Pt2RhB (Pmmn) by r2SCAN -> volume 13.1 Å3/atom
Ni6Sc5Mg (Immm) by PET-OMat-S (machine-learned potential) -> volume 15.6 Å3/atom
FeRhCaP2 (F222) by MS1 -> volume 14.9 Å3/atom
RbIF (Fmmm) by PBEsol -> volume 29.6 Å3/atom
Pt2TaMg (P4/mmm) by PBEsol -> volume 15.7 Å3/atom
AlMoWTi (F-43m) by PET-OMAD-S (machine-learned potential) -> volume 15.3 Å3/atom
Cd2Pb8TeS3Se6 (Pm) by PBEsol -> volume 26.7 Å3/atom
GaNiSc2 (P4/mmm) by r2SCAN -> volume 17.2 Å3/atom
Cr2TiO6 (P-31m) by PBEsol -> volume 9.5 Å3/atom
Zn2Cu7Ca3 (R-3m) by HSE06 -> volume 17.2 Å3/atom
WCr2MnO8 (Cmmm) by SevenNet-l3i5 (machine-learned potential) -> volume 10.7 Å3/atom
Ga2SiS (I-42d) by r²SCAN+D3(BJ)-ATM -> volume 21.3 Å3/atom
Sb2GeO5 (Cmc21) by PBEsol -> volume 14.0 Å3/atom
RuIr3O8 (R-3) by PBEsol -> volume 9.5 Å3/atom
AgCu2Al (P4mm) by r2SCAN -> volume 13.7 Å3/atom
PtZr3N (Cmcm) by PET-OMAD-S (machine-learned potential) -> volume 16.7 Å3/atom
Al3As2Sb (Pmn21) by PBEsol -> volume 24.8 Å3/atom
Au5Ta (C2/m) by r²SCAN+rVV10 -> volume 17.3 Å3/atom
Sc3Se (Cmcm) by SevenNet-l3i5 (machine-learned potential) -> volume 21.8 Å3/atom
Ni2Mn2Pd2CoFe (P2/m) by PET-OMat-S (machine-learned potential) -> volume 12.6 Å3/atom
SnAlIrCd (Cmc21) by PBEsol -> volume 18.7 Å3/atom
Ag5Cu3Ti (Imm2) by PET-OMat-S (machine-learned potential) -> volume 15.8 Å3/atom
In2CuPd8 (C2/m) by SevenNet-l3i5 (machine-learned potential) -> volume 16.1 Å3/atom
AlRh2Sc3 (P4/mmm) by PBEsol -> volume 17.1 Å3/atom
PbCoIrMn (Imm2) by MACE-MPA-0 (machine-learned potential) -> volume 15.7 Å3/atom
BiLaO3 (R-3) by PBEsol -> volume 16.8 Å3/atom
TaMo3S6Te2 (Cm) by r²SCAN+D3(BJ) -> volume 20.1 Å3/atom
Ta2Pt3S2Se8 (C2/m) by rev-vdW-DF2 -> volume 21.2 Å3/atom
Lu8O8H3F5 (R3m) by PBEsol -> volume 12.1 Å3/atom
K2HgTe2 (C2/m) by PET-OMat-S (machine-learned potential) -> volume 46.5 Å3/atom
RuScC2 (P4/nmm) by HSE06 -> volume 11.5 Å3/atom
KRb2As (Cmcm) by MACE-MPA-0 (machine-learned potential) -> volume 41.4 Å3/atom